Simulation summary

1. InGaS2 in R3m, on the lattice of InGaSe2: HSE06@PBE theoretical bandgap 0.99 eV
2. MoWS4, two-dimensional (2D) nanosheet, biaxial strain ε∥ = -0.5%: GLLB-SC (remark: doubtful) reciprocal of the direction-averaged inverse hole effective mass 0.470 m_e
3. TaNb5AsP5 in Cm, +2.25% biaxial strain in the (010) plane: DFT (PBEsol) longest Nb–X distance (X = first-shell neighbor) 2.629 Å, ε⊥ (normal to the (010) plane) -1.819 %
4. SnNbS4 in P2/m: DFT-LDA density of states within about 0.2 eV of the Fermi energy 0.442 states/eV per atom
5. SiGe in P3m1, +1.5% biaxial strain in the (0001) plane, other dimensions held: r2SCAN0 theoretical bandgap 1.89 eV; vs experiment: Si0.5Ge0.5 (alloy, amorphous): optical gap 1.43 eV (film, hydrogenated a-Si,Ge:H, about 50 at.% Ge, magnetron sputtered, Tauc plot)
6. MoW3S2Se6 in Pm, uniaxial strain ∥ [010]: +1.5%: optB88-vdW atomic volume 20.8 A^3/atom
7. β-lithium beryllium silicate, uniaxial strain ∥ [010]: +1.5%: HSE06@PBE theoretical minimum direct band gap 8.136 eV
8. MnV3NbTa in R3m, (0001) biaxial strain, ε = -2%: DFT (PBE) density of states within about 0.2 eV of the Fermi energy 0.504 states/eV per atom, strain-induced change in total energy 11.60 meV per atom, mean in-plane stress σ∥ (positive = tensile) -6.226 GPa
9. Ta2VC3 in P-3m1, -0.8% uniaxial strain along [0001]: optB88-vdW density of states within about 0.2 eV of the Fermi energy 0.413 states/eV per atom
10. chalcopyrite copper indium selenide: HSEsol theoretical minimum direct band gap 0.523 eV; vs experiment: band gap 1.04 eV (chalcopyrite, 300 K)
11. tetragonal tungsten silicide in I4/mmm, (100) biaxial strain, ε = -1.5%: AM05 density of states within about 0.2 eV of the Fermi energy 0.086 states/eV per atom, strain-induced change in total energy 10.87 meV per atom, mean in-plane stress σ∥ (positive = tensile) -8.877 GPa
12. ruthenium metal (Ru): SCAN ⟨vF⟩ 7.099 10⁵ m/s